r²SCAN+SOC predicts that monoclinic Cs3La2AcSe6 (C2/m) has a valence-band spin splitting of 0.00 meV, a valence-band spin-splitting coefficient α of 0.00 eV Å, a conduction-band spin splitting Δc of 0.00 meV and a coefficient α of the linear-in-k spin splitting in the conduction band of 0.00 eV Å. r²SCAN+SOC gives monoclinic C10H6Cl4O2P2 (P2_1) a valence-band spin splitting of 0.00 meV and a conduction-band spin splitting Δc of 0.00 meV. r²SCAN+SOC predicts that trigonal NaTlF4 (P3_121) has a valence-band spin splitting of 4 meV and a conduction-band spin splitting Δc of 0.00 meV. r²SCAN+SOC gives monoclinic NaGaAs (C2/m) a valence-band spin splitting of 0.00 meV, a valence-band spin-splitting coefficient α of 0.00 eV Å, a conduction-band spin splitting Δc of 0.00 meV and a coefficient α of the linear-in-k spin splitting in the conduction band of 0.00 eV Å.